DFT results

According to r2SCAN, a (11-20) slab of Ni3AuInBi [#156] (thickness t = 8.8 Å) has a surface energy of 0.74 J/m². According to PBEsol, a (100) slab of MgPd8 [#139] (thickness t = 12.4 Å) has a surface energy of 2.02 J/m². At the r2SCAN level, a (10-10) slab of FeAl6Ge2 [#189] (thickness t = 11.7 Å) shows a surface energy of 0.68 J/m². At the PBEsol level, a (110) slab of Ba3In2As4 [#12] (thickness t = 12.5 Å) shows a surface energy of 0.49 J/m². According to PBEsol, a (010) slab of PbBrI [#62] (thickness t = 11.2 Å) has a surface energy of 0.22 J/m². At the MACE-MPA-0 (machine-learned potential) level, a (110) slab of ZrPdAg [#107] (thickness t = 12.3 Å) shows a surface energy of 1.29 J/m². At the HISS level, a (110) slab of Pd4Te [#114] (thickness t = 11.4 Å) (remark: doubtful: it includes the strain energy of another functional's geometry) shows a surface energy of 1.23 J/m². According to PBEsol, a (11-20) slab of CaYCu2Ge2 [#164] (thickness t = 8.4 Å) has a surface energy of 1.36 J/m². At the LDA level, the (110) surface of RbScO2 [I-42d] (10.5 Å film) (remark: doubtful: it includes the strain energy of another functional's geometry) shows a surface energy of 1.09 J/m². According to LDA, a (010) slab of Pb4SnSe2Te3 [#44] (thickness t = 9.5 Å) (remark: doubtful: it includes the strain energy of another functional's geometry) has a surface energy of 0.28 J/m². According to MACE-MPA-0 (machine-learned potential), a (001) slab of FeNi2 [#63] (thickness t = 7.0 Å) has a surface energy of 2.52 J/m². At the HSE06 level, a (001) slab of RbK2H2F [#139] (thickness t = 8.4 Å) shows a surface energy of 0.15 J/m². At the PBEsol level, a (100) slab of ScNiSi3 [#65] (thickness t = 5.7 Å) shows a surface energy of 1.78 J/m². At the HSE06 level, a (10-10) slab of MnCoGe [#189] (thickness t = 5.3 Å) (remark: doubtful: it includes the strain energy of another functional's geometry) shows a surface energy of 1.62 J/m². According to HSE06, a (101) slab of Ta5Rh4Pd [#123] (thickness t = 11.2 Å) (remark: doubtful: it includes the strain energy of another functional's geometry) has a surface energy of 2.75 J/m². At the r²SCAN+SOC level, a (110) slab of WRu3Si2 [#123] (thickness t = 8.1 Å) (remark: doubtful: it includes the strain energy of another functional's geometry) shows a surface energy of 2.39 J/m².